Calculated properties

Compound & Case & Functional & Remark & Result \\
\hline
amorphous SiO₂ with 4.1×10¹⁴ OH/cm² & reaction O-H* + Y(MeCp)3 → O-Y(MeCp)2* + MeCpH (Y(MeCp)3 = tris(methylcyclopentadienyl)yttrium), surface cell area 1.45 nm², p = 10 Pa & transition-state theory on ωB97M-V//r2SCAN+rVV10 & r2SCAN+rVV10 missed its lab check on sticking probabilities; one patch of a glass that a learned potential made; the slab has a lower form & Arrhenius activation energy of the reaction from the adsorbed state (250 °C) 0.68 eV; log10 of the rate constant of the reaction from the adsorbed state in s⁻¹ (250 °C) 6.3; log10 of the reverse rate constant in s⁻¹ (250 °C) 3.5; log10 of the reaction probability per collision (250 °C) -0.1 \\
Si(100)-(2×1), with one OH and one H on each dimer, and every OH on the same side of the row & reaction O-[C3H9Si]* + Hf(NMe2)4 → O-Hf(NMe2)3* + [C3H9Si]NMe2 (Hf(NMe2)4 = tetrakis(dimethylamido)hafnium) at a full inhibitor layer of (dimethylamino)trimethylsilane (bound by SiMe3(NMe2) + H* → SiC3H9* + C2H7N; 3.4 per nm²), 1.18 nm² cell, gas at 10 Pa & transition-state theory on rev-vdW-DF2//r2SCAN+rVV10 & not checked against measurements; from a constrained structure, not a true saddle; with estimated vibrations & Arrhenius activation energy of the reaction from the adsorbed state (250 °C) 4.48 eV; log10 of the rate constant of the reaction from the adsorbed state in s⁻¹ (250 °C) -33.3; log10 of the reaction probability per collision (250 °C) -48.5 \\
clean TiN (100) facet & reaction Mo(CO)6 → Mo(CO)5* + CO* at a full inhibitor layer of pyridine (bound by pyridine → C5H4N* + ½ H2; 4.5 per nm²), surface cell area 1.78 nm², p = 10 Pa & transition-state theory on rev-vdW-DF2//r2SCAN+rVV10 & not checked against measurements; from a constrained structure, not a true saddle; its electronic state is in doubt; the inhibitors move aside, over an unknown barrier; with estimated vibrations & Arrhenius activation energy of the reaction from the adsorbed state (250 °C) 4.46 eV; log10 of the rate constant of the reaction from the adsorbed state in s⁻¹ (250 °C) -32.4 \\
Si₀.₅Ge₀.₅(100) with OH on each dimer's Si and H on its Ge, on alternate sides of the row & reaction O-H* + Ru(tmm)(CO)3 → O-Ru(CO)3(tmm·H)* (Ru(tmm)(CO)3 = tricarbonyl(trimethylenemethane)ruthenium), surface cell area 1.22 nm², p = 10 Pa & transition-state theory on HSE06-D3(BJ)//r2SCAN+rVV10 & r2SCAN+rVV10 missed its lab check on sticking probabilities; a lower path may exist; one random arrangement of the alloy; the saddle covers only part of the step; the saddle may be that of another motion & Arrhenius activation energy of the reaction from the adsorbed state (250 °C) 1.05 eV; log10 of the rate constant of the reaction from the adsorbed state in s⁻¹ (250 °C) 1.9; log10 of the reverse rate constant in s⁻¹ (250 °C) 2.9; log10 of the forward rate per site in s⁻¹, ignoring the reverse reaction (250 °C) -6.1 \\